Simulation summary

r2SCAN+U predicts that YNi(SO4)(OH)3 (space group Pnma, no. 62) has a total magnetic moment per atom of 0.00 Bohr magnetons per atom. r²SCAN gives KFeP2S7 (space group C2, no. 5) a total magnetic moment per atom of 0.00 Bohr magnetons per atom. r²SCAN predicts that LiNpVO6 (space group P-1, no. 2) has a total magnetic moment per atom of 0.11 Bohr magnetons per atom. r2SCAN+U predicts that Li4Cr2Sn3V3O16 (space group P1) has a total magnetic moment per atom of 0.04 Bohr magnetons per atom. r²SCAN gives KMnUS3 (space group Cmcm, no. 63) a total magnetic moment per atom of 0.33 Bohr magnetons per atom. r²SCAN predicts that Y3Co2Ga (space group P4/mmm, no. 123) has a total magnetic moment per atom of 0.00 Bohr magnetons per atom. r²SCAN predicts that Cu3Ni3Se8 (space group R-3m, no. 166) has a total magnetic moment per atom of 0.12 Bohr magnetons per atom. r²SCAN gives Mn4ZnInN2 (space group P-6m2, no. 187) a total magnetic moment per atom of 0.00 Bohr magnetons per atom. r²SCAN predicts that Zn2MnN3 (space group Cmc21, no. 36) has a total magnetic moment per atom of 0.00 Bohr magnetons per atom. r2SCAN+U gives Ce2O2BrCl (space group P4mm, no. 99) a total magnetic moment per atom of 0.33 Bohr magnetons per atom. r2SCAN+rVV10 predicts that Cs4TlCa3Br12 (space group Im-3m) has a total magnetic moment per atom of 0.00 Bohr magnetons per atom. r2SCAN+U predicts that Rb2Ni3InF12 (space group R-3m, no. 166) has a total magnetic moment per atom of 0.28 Bohr magnetons per atom. r²SCAN gives Ti6Ta2Nb (space group Ibam) a total magnetic moment per atom of 0.00 Bohr magnetons per atom. r²SCAN predicts that Ba4Cu2O7 (space group P21/c, no. 14) has a total magnetic moment per atom of 0.00 Bohr magnetons per atom. r2SCAN+U gives NiCoPuO6 (space group P-31c, no. 163) a total magnetic moment per atom of 0.33 Bohr magnetons per atom. r²SCAN gives V2GaSn2 (space group Cmce) a total magnetic moment per atom of 0.00 Bohr magnetons per atom.